[rev-vdW-DF2] reaction Ir(C2H4)2(acac)* → Ir(C2H4)2* + acac* on Ir(211) precovered with 2.2 Si per nm², 1.82 nm² cell, acac: acetylacetonate: transition-state Ir–O bond length for the bond being broken = 3.11 Å, ν_imag of the transition state (magnitude, slab frozen) = 45 cm^-1, Q_ads^TS (Bader, net) = -0.78 e, change in forward activation energy on including zero-point energy = -0.08 eV